r²SCAN run on NaHfZrN3 [C2/m] (remark: without LO-TO splitting) finished: highest phonon wavenumber at q = 0 (without LO–TO splitting) = 653 1/cm
r2SCAN+rVV10 run on Sc2(CN2)3 [C2/m] (remark: without LO-TO splitting) finished: highest phonon wavenumber at q = 0 (without LO–TO splitting) = 2169 1/cm
r2SCAN+rVV10 run on Tl2PbW2O8 [R-3m] (remark: without LO-TO splitting) finished: highest phonon wavenumber at q = 0 (without LO–TO splitting) = 953 1/cm
r2SCAN+rVV10 run on CaPbTe2 [P4/mmm] (remark: without LO-TO splitting) finished: highest phonon wavenumber at q = 0 (without LO–TO splitting) = 156 1/cm
r²SCAN run on AlAsO4 [I-4] (remark: without LO-TO splitting) finished: highest phonon wavenumber at q = 0 (without LO–TO splitting) = 979 1/cm
r²SCAN run on RbLuZnF6 [F-43m] (remark: without LO-TO splitting) finished: highest phonon wavenumber at q = 0 (without LO–TO splitting) = 567 1/cm
r2SCAN+rVV10 run on LiBaTeF [P4/nmm] (remark: without LO-TO splitting) finished: highest phonon wavenumber at q = 0 (without LO–TO splitting) = 372 1/cm
r²SCAN run on Nd2UO6 [P-3m1] (remark: without LO-TO splitting) finished: highest phonon wavenumber at q = 0 (without LO–TO splitting) = 697 1/cm
GGA-PBEsol run on β-B2O3 [Cmc21] (remark: without LO-TO splitting) finished: highest phonon wavenumber at q = 0 (without LO–TO splitting) = 1241 1/cm
r²SCAN run on LiB6C [Amm2] (remark: without LO-TO splitting) finished: highest phonon wavenumber at q = 0 (without LO–TO splitting) = 1501 1/cm
r²SCAN run on BaMgF4 [Cmc21] (remark: without LO-TO splitting) finished: highest phonon wavenumber at q = 0 (without LO–TO splitting) = 515 1/cm
r2SCAN+rVV10 run on α-quartz-type BeF2 (remark: without LO-TO splitting) finished: highest phonon wavenumber at q = 0 (without LO–TO splitting) = 883 1/cm
r2SCAN+rVV10 run on PbBrCl3 [P21/m] (remark: without LO-TO splitting) finished: highest phonon wavenumber at q = 0 (without LO–TO splitting) = 311 1/cm
r²SCAN run on Be3TaBO7 [R3m] (remark: without LO-TO splitting) finished: highest phonon wavenumber at q = 0 (without LO–TO splitting) = 965 1/cm
r²SCAN run on ordered In0.5Ga0.25Al0.25P [I-4] (remark: without LO-TO splitting) finished: highest phonon wavenumber at q = 0 (without LO–TO splitting) = 431 1/cm
r2SCAN+rVV10 run on Ba3Hf3GeS10 [P-1] (remark: without LO-TO splitting) finished: highest phonon wavenumber at q = 0 (without LO–TO splitting) = 446 1/cm
r²SCAN run on Cs4W3Mo3O20 [C2] (remark: without LO-TO splitting) finished: highest phonon wavenumber at q = 0 (without LO–TO splitting) = 988 1/cm
r2SCAN+rVV10 run on Na2BaAg2Se3 [P-4m2] (remark: without LO-TO splitting) finished: highest phonon wavenumber at q = 0 (without LO–TO splitting) = 243 1/cm
r²SCAN run on LiSbS2 [C2/c] (remark: without LO-TO splitting) finished: highest phonon wavenumber at q = 0 (without LO–TO splitting) = 298 1/cm
r²SCAN run on Lu2Sn2O7 [Fd-3m] (remark: without LO-TO splitting) finished: highest phonon wavenumber at q = 0 (without LO–TO splitting) = 764 1/cm
r²SCAN run on Th2Si(P2O7)3 [P-3c1] (remark: without LO-TO splitting) finished: highest phonon wavenumber at q = 0 (without LO–TO splitting) = 1286 1/cm
r²SCAN run on Na4LiMg2AlF12 [P21] (remark: without LO-TO splitting) finished: highest phonon wavenumber at q = 0 (without LO–TO splitting) = 643 1/cm
r2SCAN+rVV10 run on ZnThN2 [R-3m] (remark: without LO-TO splitting) finished: highest phonon wavenumber at q = 0 (without LO–TO splitting) = 748 1/cm
r2SCAN+rVV10 run on Sr3As2O2Te4 [C2] (remark: without LO-TO splitting) finished: highest phonon wavenumber at q = 0 (without LO–TO splitting) = 663 1/cm